{"formula": "LaScSe2", "case": "slab cut parallel to the (11-20) plane, roughly 12 angstroms thick, using the ordered phase's crystallographic axes, outermost lanthanum atoms replaced by lutetium", "xc": "HSE06 hybrid DFT", "density of states within about 0.2 eV of the Fermi level [states/eV per atom]": 0.404}
{"formula": "ZrAg4", "sg": "Immm, #71", "case": "(001) surface plane, d_slab = 14.5 Å", "xc": "HISS", "density of states within about 0.2 eV of the Fermi level [states/eV per atom]": 0.385}
{"formula": "Au3In5Sn", "case": "(010) film, about 14 Å thick ({110} on the underlying cubic axes), with Sb for the outermost In", "xc": "BEEF-vdW", "remark": "doubtful", "density of states within about 0.2 eV of the Fermi level [states/eV per atom]": 0.372}
{"formula": "Ag5Cu3", "sg": "I4mm, #107", "case": "(100) surface plane, d_slab = 3.9 Å", "xc": "HSE06 hybrid DFT", "remark": "doubtful", "density of states within about 0.2 eV of the Fermi level [states/eV per atom]": 0.223}
{"formula": "ScTi2Zn6", "sg": "P6/mmm, #191", "xc": "r2SCAN meta-GGA", "density of states within about 0.2 eV of the Fermi level [states/eV per atom]": 0.744}
{"formula": "NbRh", "sg": "P4/mmm", "xc": "DFT-LDA", "density of states within about 0.2 eV of the Fermi level [states/eV per atom]": 0.827, "mean Fermi velocity [10⁵ m/s]": 6.085}
{"formula": "ScZr2Zn6", "case": "slab cut parallel to the (10-10) plane, t_film ≈ 13 Å, surface ∥ parent {11-20}_hex, In replacing the outermost Zn", "xc": "HSE06 hybrid DFT", "density of states within about 0.2 eV of the Fermi level [states/eV per atom]": 0.546}
{"formula": "AuSn", "sg": "Pnma, #62", "xc": "HSE06 hybrid DFT", "density of states within about 0.2 eV of the Fermi level [states/eV per atom]": 0.399}